Computed values

Compound  Space group  System  Method  Remark  Result
ordered ZnSe₀.₂₅Te₀.₇₅  #215  neutral point defect Te(Se), 32-atom cell, from the pure elements  PBEsol  -  formation energy 0.41 eV
As1 Bi1 Se3  -  neutral point defect Vac(Se) (next to 3 Bi) in a sheet, 45-atom cell  LDA  doubtful  electron affinity 5.10 eV
FrLuS2  -  (11-20) film, about 8 Å thick (on the ordered crystal's own axes), with K for the outermost Fr  HISS  -  electron affinity 1.88 eV
Cu2InAlS2Se2  C2  -  HSE06  -  formation energy -0.75 eV/atom